Simulation summary

Q: What does GGA-PBE give for tetragonal Pd5InAs (P4/mmm) ((001)-plane biaxial strain: +2%, cell clamped out of plane)?
A: The average DOS within approximately ±0.2 eV of the Fermi level is 0.205 states/eV per atom, the strain energy is 12.52 meV/atom and the ⟨σ_∥⟩ (tension positive) is 5.761 GPa.

Task: estimate the HSE06 hybrid DFT result for SnWO5 (Pm).
Answer: computed electronic band gap 1.81 eV